crystal, system, method, remark, result
clean Si(001)-2×1, "reaction Si3H8(g) → SiH(SiH3)2* + H* (dissociative adsorption) at neighbouring atoms of two dimers in one row (bare Si and bare Si), 2.36 nm² cell", transition-state theory on rev-vdW-DF2//r2SCAN+rVV10, "r2SCAN+rVV10 missed its lab check on barriers; a barrierless path may exist; a state with two lone dangling bonds may have a lower, spin-polarized form", log10(k/s⁻¹) from the adsorbed state at 800 °C 10.9; log10(k/s⁻¹) from the adsorbed state at 1000 °C 11.2
"methylated amorphous SiO2 (a model of SiOCH), with 2.8 Si-CH3 and 1.4 OH per nm², carrying the product of O-H* + Ru(PhEt)(Et-chd) → O-Ru(PhEt)(Et-chd·H)*", "reaction Ru(PhEt)(Et-chd·H)* + H2 → Ru(Et-chd·H)(H2)* + PhEt (with further changes of bonds), 1.45 nm² cell, gas at 10 Pa", transition-state theory on rev-vdW-DF2//r2SCAN+rVV10, not checked against measurements; a lower path may exist; a structure isn't fully relaxed; an unconfirmed saddle; one patch of a glass that a learned potential made; other bonds change too; the saddle may be that of another motion; the slab may have a lower form; with estimated vibrations, "log10(net TOF / s⁻¹) at 150 °C, without competing reactions -11.5; log10(net TOF / s⁻¹) at 250 °C, without competing reactions -8.8; log10(net TOF / s⁻¹) at 350 °C, without competing reactions -6.9; log10(net TOF / s⁻¹) at 450 °C, without competing reactions -5.5"